DFT results

| Compound | Space group | System | Functional | Remark | Result | lab value |
|---|---|---|---|---|---|---|
| ordered Hg0.25Cd0.75Se2 | R-3, no. 148 | - | r2SCAN+rVV10 | - | crystallographic density Dx 6.58 g/cm3; formation energy with respect to competing phases 40 meV atom⁻¹; E_coh 2.56 eV atom⁻¹ | - |
| AcB6 | Cmmm, no. 65 | - | r2SCAN | - | volume per atom 14.1 Å³ per atom | - |
| TlCu14In7Ga6O28 | P-3 | (11-20) surface | r2SCAN | - | surface energy γ 0.75 J m⁻² | - |
| BaLaH3O | P4/nmm, no. 129 | - | r2SCAN+rVV10 | - | bulk modulus 54 GPa | - |
| Be2SiCN4 | Pc | - | HSE06 | - | volume per atom 7.2 Å³ per atom | - |
| BeTe | P63mc | - | r2SCAN+rVV10 | - | CB to CB+1 separation ΔE at the CBM k-point 0.17 eV; minimum energy spacing between the highest and second-highest valence bands near the band edge 0.00 eV; lowest hole effective mass in any crystal direction 0.55 m0; hole effective mass in the heaviest direction 0.83 m0; energy separation between the VBM and the opposite-spin valence band edge 0.00 eV; energy separation between the highest and second-highest valence bands at the VBM k-point 0.00 eV | - |
| SiSbAs | Pbam | - | r2SCAN | - | volume per atom 27.6 Å³ per atom | - |
| Cs2Cu2SnO4 | C2/c, no. 15 | - | HSE06 | - | computed E_gap 3.13 eV | - |
| ThTe4 | P4/nbm | - | r2SCANh | - | computed E_gap 1.30 eV | - |
| ordered GeTe0.25Se0.75 | P6_3mc, no. 186 | - | r2SCAN+rVV10 | - | enthalpy of formation -0.19 eV atom⁻¹ | - |
| Cs2AgTaTeS3 | Cc | - | HSE06 | - | computed E_gap 2.94 eV | - |
| ZrMo3O8 | P-3m1, no. 164 | - | r2SCAN | - | crystallographic density Dx 6.07 g/cm3; formation energy with respect to competing phases 46 meV atom⁻¹; E_coh 6.25 eV atom⁻¹ | - |
| KCu2Au3 | P6/mmm, no. 191 | - | r2SCAN+rVV10 | - | G 37 GPa; E-modulus 99 GPa | - |
| TlAlAs2 | P-4m2, no. 115 | - | r2SCAN+rVV10 | - | volume per atom 26.1 Å³ per atom | - |
| MgCdZn2Te4 | I-4, no. 82 | - | r2SCAN+rVV10 | - | enthalpy of formation -0.64 eV atom⁻¹ | - |
| Bi23CuAl8O48 | P1, no. 1 | - | r2SCANh | - | total magnetic moment per atom 0.00 μB/atom | - |
| CaBe2(NH3)2F6 | P-3, no. 147 | - | r2SCAN+rVV10 | - | crystallographic density Dx 2.16 g/cm3; formation energy with respect to competing phases 9 meV atom⁻¹; E_coh 4.50 eV atom⁻¹ | - |
| NiPd3 | P4/mmm | - | r2SCAN | - | enthalpy of formation -0.02 eV atom⁻¹ | - |
| MgPd3Te6 | P-31m, no. 162 | - | PBEsol | - | total magnetic moment per atom 0.00 μB/atom | - |
| HfTa2Bi | P4/nmm | - | r2SCAN+rVV10 | - | G 24 GPa; E-modulus 65 GPa | - |
| Co3Mn4O14 | Cc, no. 9 | - | r2SCAN+U+rVV10 | the magnetic order is undecided | total magnetic moment per atom 0.62 μB/atom | - |
| WNiP6 | C2/m | - | r2SCAN | - | crystallographic density Dx 5.44 g/cm3; formation energy with respect to competing phases 214 meV atom⁻¹; E_coh 4.25 eV atom⁻¹; total DOS at the Fermi energy 0.41 per eV per atom | - |
| Ni9Al6Si10 | Imm2, no. 44 | - | PBEsol | - | G 81 GPa; E-modulus 208 GPa | - |
| Gd4IrTe3 | I-43m, no. 217 | - | r2SCAN+rVV10 | - | bulk modulus 59 GPa | - |
| BeSi4O9 | Ccc2, no. 37 | - | a search for surface states (r2SCAN) | - | computed combined extension of occupied and unoccupied surface states into the gap 0.09 eV; computed extent of occupied surface states into the band gap 0.00 eV; computed energy depth to which empty surface states extend into the bandgap 0.09 eV | - |
| W2NiRu | Pmmn, no. 59 | (101) slab, spin polarization neglected | r2SCAN | - | electron work function 4.37 eV | - |
| C40 TiSi2 | - | (0001) slab | r2SCAN | - | electron work function 3.79 eV | TiSi2 (Fddd): work function = 4 eV (approximate mid-value of reported values) |
| K3Fe2Co10As36 | P-3, no. 147 | - | PBEsol | - | total magnetic moment per atom 0.00 μB/atom | - |
| Sr2Ni2GeP | P2_1, no. 4 | (100) slab, spin polarization neglected | r2SCAN | - | electron work function 3.02 eV | - |
| Li2Zr3N4 | P3m1 | - | r2SCAN | - | bulk modulus 132 GPa | - |
| VO | Pmmn | double counting: following, kelvin: 600 | r2SCAN+DMFT at 600 K, paramagnetic | - | DMFT-calculated electronic gap of the paramagnet 2.5 eV; largest long-lived local moment along one axis in paramagnetic DMFT 2.86 Bohr magnetons; maximum instantaneous local moment along a single axis (DMFT) 2.94 Bohr magnetons | - |
| Li3TeF | Pm-3m | - | r2SCAN | - | enthalpy of formation -1.91 eV atom⁻¹ | - |